DFT results

Within r2SCAN meta-GGA, Ba<sub>12</sub>Ni<sub>2</sub>Sn<sub>5</sub> (P-6, hexagonal) is found to have a cell volume per atom of 40.9 Å³/atom.

CrO<sub>2</sub> (R-3m, rhombohedral) was studied in r²SCAN+U, where its total density of states (TDOS) at E<sub>F</sub> equals 0.558 per eV per atom.